Calculated properties

formula; symmetry; system; functional; remark; result
tetragonal MgZrN2; I4_1/amd; (101) surface plane, 4.0 Å film; hybrid DFT (HSE06); doubtful; E_vac − E_VBM 4.75 eV
orthorhombic PdCuSn4; Fmmm; neutral B interstitial, 24-atom cell; hybrid DFT (HSE06); -; DOS within ~0.4 eV of EF 0.342 states/eV per atom
monoclinic ordered Sc0.5Al0.5N; Cm; neutral missing N atom (site 1 of 6), 36-atom cell, from the pure elements; SCAN; doubtful: it includes the strain energy of another functional's geometry; defect formation energy 4.52 eV
rhombohedral Ta2Nb2V3C7; R-3m; Pb substitutional on vanadium (site 2 of 2), 16.7% Pb; DFT (r2SCAN); -; DOS within ~0.4 eV of EF 0.411 states/eV per atom
cubic Mg26MnSe27; F-43m; -; DFT (r2SCAN); -; maximum local spin moment 4.468 μ_B
Li2MgMnF6; R3; Pt substituting for Li (site 1 of 2), 1 in 8; DFT (PBEsol); -; calculated E_gap (HOMO-LUMO) 0.000 eV
rhombohedral Mg8LaSb6; R-3; Bi substitutional on Sb, 1 in 12; DFT (r2SCAN); -; substitution energy 0.47 eV
tetragonal Y2Ge3N4O3; P-42_1m; (100) surface plane, 11.7 Å film; OFR2; -; calculated lowest direct band-gap energy E_dir 2.186 eV